- Sc2TaNbGe2 (scandium tantalum niobium germanide) (P-4m2), (001)-oriented surface, 14.7 Å film: r2SCAN average nearest-neighbor distance 2.791 Å, film thickness (nucleus to nucleus) 12.33 Å, separation of the closest pair of atoms 2.774 Å